[PBEsol] orthorhombic CaCu2O3 (calcium copper oxide) (Pmmn), Si_O (3-fold site), substitution level 1/24: density of states within about 0.4 eV of the Fermi level = 0.281 states/eV per atom
[PBEsol] tetragonal Sc-Hf-Ir compound ScHfIr2(110) (P4/mmm), 11.0 Å thick film: work function = 4.28 eV
[PBEsol+SOC] monoclinic Ir-Al-In-Sn compound Ir4AlIn2Sn3 (P2/m): density of states within about 0.4 eV of the Fermi level = 0.380 states/eV per atom
[HSE03] orthorhombic Ba-Sr-La compound BaSr4La (Amm2): density of states within about 0.4 eV of the Fermi level = 1.539 states/eV per atom
[PBEsol] tetragonal ordered Mg0.4Zn0.6S (I-4m2), v_S (q = 0) (site 1 of 3), 50-atom supercell, elemental reference states: formation energy = 3.82 eV
[r²SCAN+SOC] tetragonal NpCuPO(100) (P4/nmm), 3.7 Å thick film (remark: doubtful: the cells may be in different spin or electronic states, so their differences needn't come from the stated change): density of states within about 0.2 eV of the Fermi level = 0.560 states/eV per atom, largest orbital moment on one atom, in size = 1.307 μB
[r²SCAN0] trigonal MgHgZnS3 (magnesium mercury zinc sulfide) (P3m1): computed widest gap near the Fermi level = 2.862 eV, computed gap between filled and empty levels = 2.862 eV
[GFN1-xTB (tight binding)] trigonal AlB5P4As2 (P3m1), v_B (q = 0) (site 3 of 5), 36 atoms per supercell: computed widest gap near the Fermi level = 0.954 eV, computed gap between filled and empty levels = 0.000 eV
[PET-OMAD-S (machine-learned potential)] CsAgCl2 (P4/nmm), (100) surface, 5.0 Å film: surface energy = 0.16 J/m2
[PBEsol] tetragonal LiAgSO4 (I-4), Mn_Ag, substitution level 1/5 (remark: doubtful: the moment doesn't fit the electron count, so bands are partly filled on this k-mesh): net spin moment of the cell = 4.761 μB, largest spin moment on one atom = 4.267 μB
[r2SCAN] hexagonal ZrPtSi (zirconium platinum silicide) (P63mc), Cu_Pt, substitution level 1/12: substitution energy = 1.81 eV
[HSE06] tetragonal Ca-Ag-Ga-Sn compound Ca2AgGa6Sn (P-4m2), Sn_Ca (q = 0), 30-atom supercell, elemental reference states (remark: doubtful: it includes the strain energy of another functional's geometry): formation energy = 2.60 eV
[PBEsol] rhombohedral Sc2SnN (scandium tin nitride) (R-3m): elastic constant C13 = 55.48 GPa, elastic constant C33 = 226.8 GPa, elastic constant C44 = 62.85 GPa, Poisson's ratio (Hill average) = 0.235, longitudinal speed of sound in a polycrystal = 6.209 km/s, transverse speed of sound in a polycrystal = 3.652 km/s
[BLYP] Sr2Au4CuSi3 (P-4m2): density of states within about 0.4 eV of the Fermi level = 0.350 states/eV per atom
[PBEsol+SOC] tetragonal Cu4MnTe4 (copper manganese telluride) (I-42m): density of states within about 0.2 eV of the Fermi level = 0.392 states/eV per atom, largest spin moment on one atom = 3.443 μB, largest orbital moment on one atom, in size = 0.060 μB
[r²SCAN+rVV10] triclinic K2SnSe3 (potassium tin selenide) (P-1): computed widest gap near the Fermi level = 2.151 eV, computed gap between filled and empty levels = 2.151 eV
[rVV10] WMoSe3Te (P-3m1), Bi substituting for Te, 1 in 8 (remark: doubtful: the moment doesn't fit the electron count, so bands are partly filled on this k-mesh): net spin moment of the cell = 0.621 μB, largest spin moment on one atom = 0.069 μB
[HISS] Nb2GaC MAX phase, Au_Nb, substitution level 1/16: density of states within about 0.4 eV of the Fermi level = 0.302 states/eV per atom
[r²SCAN+D3(BJ)] hexagonal Hf2MoN3 (hafnium molybdenum nitride) (P-6m2), Hf_Mo (q = 0), 48 atoms per supercell: density of states within about 0.4 eV of the Fermi level = 0.470 states/eV per atom
[r2SCAN] tetragonal In3SbSe2 (I4/mmm), Sb_In (q = 0) (next to 1 Sb and 5 Se), 30-atom supercell, elemental reference states: formation energy = 1.20 eV
[HSE06] Hf2Zr2Co2In5 (P2/m), neutral Co-on-In antisite (next to 1 Co, 4 Hf, 5 In and 2 Zr), 33-atom cell, from the pure elements (remark: doubtful: it includes the strain energy of another functional's geometry): formation energy = -0.98 eV
[DD-r²SCANH] monoclinic BaMgSiS4 (P21/m): computed widest gap near the Fermi level = 4.316 eV, computed gap between filled and empty levels = 4.316 eV
[optB88-vdW] ScGe (Pnma), Pb substituting for Ge, 25% Pb: density of states within about 0.4 eV of the Fermi level = 0.572 states/eV per atom
[HSE06] Rb2ZrBr6 (I4/m), Cs substituting for Rb, 1 in 8: computed widest gap near the Fermi level = 3.913 eV, computed gap between filled and empty levels = 3.913 eV